{"compound": "Zn7Be15Ga2Te24", "space_group": "P1", "method": "r2SCANh", "calculated electronic band gap [eV]": 1.56}